Simulation summary

a-In-Zn-O (cation ratio In:Zn = 2:1), In atom (bonded to 5 O; 3.12 Å from the defect) at interstitial H (charge -1; as a hydroxyl; nearest metals Zn at 2.4 Å, Zn at 2.5 Å, Zn at 2.5 Å, Zn at 2.6 Å and In at 3.0 Å); r²SCAN (remark: such values missed their lab check, which had only other elements; a learned potential made the glass; it may ionize in a larger cell; metals trap two of the electrons, and in HSE06 such forms are almost never as stable as charge +1); ¹¹⁵In NQCC (C_Q) -303 MHz; asymmetry parameter of the nuclear quadrupole interaction 0.63
a-In-Ga-O (cation ratio In:Ga = 2:1), In atom (with a share of the trapped electrons; neighbours O at 2.10, 2.18 and 2.40 Å; H at 2.11 Å; nearest metal In at 2.82 Å; 1.4 Å from the defect) at an O vacancy with one H 2.6 Å away (charge -1; as H on metal; the missing O was bonded to 2 In and 1 Ga; the metals nearest to the vacant site are In at 1.4 Å, In at 1.9 Å, Ga at 2.2 Å, In at 3.4 Å and In at 3.4 Å); HSE06 on r²SCAN geometries (remark: such values missed their lab check, which had only other elements; a learned potential made the glass; metals trap two of the electrons, and in HSE06 such forms are almost never as stable as charge +1); ¹¹⁵In NQCC (C_Q) -370 MHz; asymmetry parameter of the nuclear quadrupole interaction 0.52